At the r2SCAN+rVV10 level, Cd1 Cs1 Dy1 Te3(130) [Cmcm, No. 63] shows a surface energy of 0.39 J/m².
According to r2SCAN meta-GGA, the (021) surface of MoPd3 [Pmmn] has a surface energy of 2.01 J/m².
At the GGA-PBEsol level, As1 Co2 Ge1(101̄) [P2₁/c, No. 14] (ISPIN = 1) shows a surface energy of 1.85 J/m².
At the r2SCAN meta-GGA level, Fe₂AlB₂ MAB phase(111) shows a surface energy of 2.32 J/m².
At the r2SCAN+rVV10 level, Al5 Hf1 Ni2(001) [I4/mmm, No. 139] (ISPIN = 1) shows a surface energy of 2.26 J/m².
At the r2SCAN meta-GGA level, Ag1 Ga6 Na1(001) [P4/mmm, No. 123] (remark: perhaps lowered by a distortion) shows a surface energy of 0.75 J/m².
According to r2SCAN meta-GGA, Cd6 Pd1(100) [Cmcm, No. 63] has a surface energy of 0.75 J/m².
According to r2SCAN+rVV10, Co7 Fe3(110) [P4/mmm, No. 123] has a surface energy of 2.94 J/m².
According to r2SCAN meta-GGA, Er5 Hg1 Tl3(101̄0) [P6₃/mcm, No. 193] has a surface energy of 1.15 J/m².
According to r2SCAN+rVV10, wurtz-kesterite Li₂ZnSnS₄(102̄) has a surface energy of 0.63 J/m².
According to r2SCAN+U, the (100) surface of gamma-FeO(OH) [Cmc2₁, No. 36] has a surface energy of 1.39 J/m². In the lab, FeO(OH) (lepidocrocite (γ), Cmcm) shows a mean surface energy of 0.62 J/m² (surface enthalpy, unhydrated surface).
According to r2SCAN+rVV10, the (116) surface of Cu3GaTe4 [I-42m] has a surface energy of 0.62 J/m².
According to r2SCAN meta-GGA, Al2 Ni1 Sc1(021) [Cmcm, No. 63] (ISPIN = 1) has a surface energy of 1.83 J/m².
At the r2SCAN meta-GGA level, Ca3 Ge4 Ir4(310) [I4̄3m, No. 217] (remark: perhaps lowered by a distortion) shows a surface energy of 1.35 J/m².
At the r2SCAN meta-GGA level, O10 Sr5 Ta2(001) [Cmc2₁, No. 36] shows a surface energy of 0.74 J/m².
According to r2SCAN meta-GGA, As2 B1 Ba1 K1 O8(221̄) [Cc, No. 9] has a surface energy of 0.62 J/m².